Calculated properties

Formula, Space group, Method, Remark, Net moment [μB per atom]
Ag₇CoCr₈Zr₈S₃₂, Fmm2, r2SCAN, the magnetic order is undecided, 0.00
Ti₂NiAl₃, P6₃/mmc, r2SCAN, -, 0.42
Tl2ZnTe2, Ibam, r2SCAN+rVV10, -, 0.00
SrZnSe₂, P4̄m2, r2SCAN+rVV10, -, 0.00